First-principles data

Crystal, System, Theory, Remark, "Defect formation energy for electrons exchanged with the electrode Fermi level, with respect to F2 and O2 molecules [eV]"
fluorine on oxygen's site in a stack of monoclinic HfO2(010) sandwiched between TiN(001) electrodes with 7.5 more oxygen atoms per nm², "monoclinic HfO2 region, 7.4 Å away from the last atomic plane of the electrode at interface 1, bonded to 3×Hf, 9.4×10¹³ cm⁻²", HSE06, one site in one model; not checked against measurements, -0.24